Computed values

Formula	Symmetry	Case	Theory	Remark	Result	experiment
Cs2GeF2Cl4	I4/mmm	-	GGA-PBEsol	-	mean electron mass 0.75 electron masses	-
2H-CuYO2	-	Si-on-Cu substitution, 12.5% Si	EV93	-	calculated widest gap near the Fermi level 0.835 eV; calculated gap between filled and empty levels 0.119 eV	undoped CuYO2 (phase not stated): optical gap = 3.5 eV
Mn4CrNb5(110) slab	P4/mmm	6.4 Å film	HSE12	-	density of states within about 0.2 eV of the Fermi level 0.407 states/eV per atom; spin polarisation near the Fermi level -19.45 %; largest spin moment on one atom 3.773 μB	-
SnGe3Te4	R3m	neutral Ge-on-Sn antisite, 32-atom cell	r²SCANh	-	calculated widest gap near the Fermi level 0.648 eV; calculated gap between filled and empty levels 0.648 eV	-
Cu3TiO4(010) slab	Cm	5.9 Å film	HSE	doubtful: it includes the strain energy of another functional's geometry	surface energy 0.35 J/m²	-
BiSc3Te2(001) slab	Immm	18.6 Å film	r²SCAN+SOC	-	work function 3.13 eV	-
AlCu2Pt	C2/m	-	r²SCAN+D3(BJ)-ATM	-	density of states within about 0.2 eV of the Fermi level 0.277 states/eV per atom; mean Fermi velocity 8.814 10⁵ m/s	-
Ta2CN(110) slab	Cmc21	4.1 Å film	r²SCAN	-	work function 3.04 eV	-
Bi2MgSr2(100) slab	Cmc21	9.7 Å film	HSE	-	surface energy 0.70 J/m²	-
ZnTlCl3	Cc	-	HSE	-	lattice constant a 8.605 Å; lattice constant c 7.158 Å	-
Ga2InScO6	Cm	N-on-O substitution (next to 3 Ga), 1 in 18	HSE	-	calculated widest gap near the Fermi level 3.275 eV; calculated gap between filled and empty levels 3.275 eV; net spin moment of the cell 1 μB; largest spin moment on one atom 0.736 μB	-
ScNaAsPO7	P1	-	MACE-MPA-0 (machine-learned potential)	-	bulk modulus 97 GPa	-
Mo3Ta2(110) slab	P4/mmm	6.7 Å film	GGA-PBEsol	-	work function 4.74 eV	-
Y2ScN3	Immm	(010) surface, 9.5 Å film	HISS	-	electron affinity 2.28 eV	-
Ag4CdGe2S7	Cc	Cl substituting for S (site 6 of 7), 1 in 14	PET-OMat-S (machine-learned potential)	-	substitution energy -0.19 eV	-
AlCu3	Pmmn	Na-on-Al substitution, 12.5% Na	HSE12	-	density of states within about 0.4 eV of the Fermi level 0.231 states/eV per atom	-
Y3GeTe2(100) slab	Immm	8.4 Å film	HSE	doubtful: it includes the strain energy of another functional's geometry	surface energy 1.06 J/m²	-
cubic perovskite strontium metasilicate	-	Ge-on-Si substitution, 1 in 8	r²SCAN	-	substitution energy 2.83 eV	-
Au3BaSi	I4mm	neutral interstitial C atom, 25-atom cell, from the pure elements	SevenNet-0 (machine-learned potential)	-	defect formation energy 3.91 eV	-
Ni2Co(001) slab	Immm	14.7 Å film	GGA-PBEsol	-	work function 4.75 eV	-
RhKSe2	R-3m	Ca-on-K substitution, 1 in 7	MS2	-	calculated widest gap near the Fermi level 1.179 eV; calculated gap between filled and empty levels 0.000 eV	-
CdSbP(100) slab	C2	4.4 Å film	MS0	doubtful: it includes the strain energy of another functional's geometry	surface energy 0.41 J/m²	-
PtYP	P-6m2	-	HSE	doubtful: it includes the strain energy of another functional's geometry	energy of formation -1.58 eV per atom	-
InCuAg2Se4(100) slab	I-42m	3.6 Å film	optB88-vdW	doubtful: it includes the strain energy of another functional's geometry	surface energy 0.33 J/m²	-